Computed values

| Formula | Space group | System | Method | Remark | Result |
|---|---|---|---|---|---|
| rhombohedral Ba1 Ga4 Pt2 Rh1 | R-3m | v_Ga^{0} (13-fold site), 32-atom cell, from the pure elements | r2SCAN+SOC | doubtful: it includes the strain energy of another functional's geometry | defect formation enthalpy ΔH_f 1.3 eV |
| monoclinic Mn1 O8 V3 | C2 | Va_V^{0} (site 2 of 2), 24-atom cell, from the pure elements | BEEF-vdW | not the ground state; doubtful: it includes the strain energy of another functional's geometry | defect formation enthalpy ΔH_f 7.1 eV |
| tetragonal Al1 Pd4 Sc5 | P4/mmm | (110) facet, 9.3 Å film | r2SCAN meta-GGA | - | near-Fermi-level density of states (DOS, window half-width ≈ 0.2 eV) 0.585 states/eV per atom |
| TiAu8 | I4/mmm | - | OFR2 | doubtful: it includes the strain energy of another functional's geometry | ΔH_f -0.1 eV per atom |
| NbWSnS6 | Cm | sheet, 2 layers | r2SCAN+D3(BJ)-ATM | - | work function 5.9 eV |
| Cu1 Ir1 Ti4 | - | (110) film, about 8 Å thick, with Li for the outermost Cu | HSE06 hybrid DFT | - | near-Fermi-level density of states (DOS, window half-width ≈ 0.2 eV) 0.556 states/eV per atom; spin polarization near E_F 3.12 %; largest atomic spin magnetic moment 1.189 μ_B |
| FrCu3S2 | P-3m1 | neutral O interstitial, 36-atom cell, from the pure elements | r2SCAN+D3(BJ)-ATM | - | defect formation enthalpy ΔH_f -0.2 eV |
| zircon-type LuCrO4 | - | (110) facet, 9.9 Å film | r2SCAN meta-GGA | - | γ_surf 0.9 J/m^2 |
| tetragonal Hf2 Sb1 | I4/mmm | (001) facet, 4.7 Å film | r2SCAN+rVV10 | doubtful: it includes the strain energy of another functional's geometry | γ_surf 2.6 J/m^2 |
| tetragonal ordered ZrIn0.5Al0.5 | I4/mmm | (100) facet, 4.3 Å film | HSE06 hybrid DFT | - | calculated band gap E_g 0.0 eV |
| hexagonal Hf5 Sn3 | P63/mcm | Sc_Hf (8-fold site), 1 in 20 | PET-OMat-S (machine-learned potential) | - | substitutional energy -0.3 eV |
| trigonal Ag1 Cl6 Rb2 Rh1 | P-3m1 | - | DFT (PBEsol) | - | ΔH_f -1.2 eV per atom |